DFT results

K3Rh9In3Sn8 (R-3m) by r²SCAN+rVV10 (remark: the magnetic order is undecided) -> net magnetization 0.0 μB per atom
Cs4NiPtAs4 (Amm2) by r2SCAN -> D_calc 5.39 g cm⁻³, energy above the convex hull of competing phases -2 meV per atom, cohesive energy (E_coh) 3.05 eV/atom
TiMnSi2 (Pbam) by r2SCAN -> E_f -0.6 eV/atom
LiZr2Ta2C3O2 (P3m1) by r2SCAN -> E_f -1.7 eV/atom